First-principles data

Within r2SCAN, BNT (NaBiTi2O6) [P4mm] is found to have a lowest optical phonon frequency at Γ (imaginary shown as negative) of 85.29 cm-1. Within rev-vdW-DF2, Hf5GaSn3 [P63/mcm] (under uniaxial strain of -1.5% in the [1-100] direction) is found to have a calculated energy band gap of 0.0 eV.